Computed values

Hf2GaC (P63/mmc) was studied in DFT (PBEsol), where its elastic constant C33 equals 263.8 GPa, its elastic constant C44 equals 104.2 GPa, its Poisson's ratio (Hill average) equals 0.208, its longitudinal speed of sound in a polycrystal equals 5.069 km/s, its transverse speed of sound in a polycrystal equals 3.078 km/s and its elastic Debye temperature equals 402.6 K.
tetragonal La₄SnSe₃ (lanthanum tin selenide) (I4/mmm) (+1.6% uniaxial strain along [100]) was studied in r2SCAN meta-GGA, where its lowest optical phonon at the zone centre (negative if imaginary) equals 66.61 cm⁻¹.
Within r2SCAN-L, trigonal Li-Au-Zn-Al compound LiAu₂ZnAl (P3m1) is found to have a formation energy of -0.4 eV/atom.
Within RPA@r2SCAN, orthorhombic Ti-Cr compound TiCr₃ (Immm) is found to have a formation energy of 0.0 eV/atom.
Within RPA@r2SCAN, tetragonal BaO₂ (I4/mmm) (remark: doubtful: it includes the strain energy of another functional's geometry) is found to have a formation energy of -2.2 eV/atom. In experiments on BaO2 (I4/mmm), the formation enthalpy is -152.5 kcal/mol (298 K).
trigonal AlSBr (P3m1) was studied in HSE06+D3(BJ) (remark: doubtful: it includes the strain energy of another functional's geometry), where its formation energy equals -1.3 eV/atom.
SrCa2Ag2Zn (C2/m) was studied in r2SCAN meta-GGA, where its density equals 4.705 g/cm³, its mean distance to the nearest neighbour equals 3.191 Å, its lattice constant a equals 10.59 Å, its lattice constant b equals 7.459 Å, its lattice constant c equals 8.454 Å and its β of the conventional cell equals 108.4 °.
hexagonal TeO₃ (P6₃22) was studied in r2SCAN meta-GGA, where its lattice constant a equals 4.761 Å, its lattice constant c equals 4.444 Å, its density equals 6.685 g/cm³ and its mean distance to the nearest neighbour equals 1.925 Å. In the lab, TeO3 (amorphous, α) shows a density of 5.075 g/cm³ (289 K).
Within r2SCAN meta-GGA, InGaAl2P2Sb2 (P2) (-1.2% biaxial strain in the (001) plane) (remark: without LO-TO splitting) is found to have a highest zone-center phonon of 385 cm-1.
Within PBEsol+D3(BJ), trigonal CaLi₂S₂ (calcium lithium sulfide) (P3̄m1) is found to have a calculated band gap of 3.2 eV.
Within HISS+SOC, monoclinic ordered Al₀.₂₅In₀.₅Ga₀.₂₅OF (Cm) is found to have a highest zone-centre vibration of the computed cell of 776.2 cm⁻¹.
trigonal As₂GaN₃ (P3m1) was studied in DFT (PBEsol), where its volume equals 16 Å³/atom.
Within r2SCAN meta-GGA, monoclinic WTaGeSi₃ (Cm) is found to have a density of 10.07 g/cm³, a mean distance to the nearest neighbour of 2.637 Å, a lattice constant a of 8.673 Å, a lattice constant b of 3.269 Å, a lattice constant c of 6.544 Å and a β of the conventional cell of 112.0 °.
orthorhombic CsCu₂VS₄ (cesium copper vanadium sulfide) (Ama2) was studied in DFT (PBEsol), where its static dielectric constant equals 8.
Within HSE06 hybrid DFT, FeSbS (Pmn21) is found to have a magnetic moment of 0.4 μB/atom.
Within r2SCAN+SOC, FrLuS2 (P63/mmc) is found to have a calculated smallest direct gap of 2.792 eV.